Computed values

- Fr2PdPo2 (space group Immm): r²SCAN+rVV10 hole mass along the b-axis 0.25 m0, effective mass of holes in the a direction 1.5 m0, hole effective mass along c 2.0 m0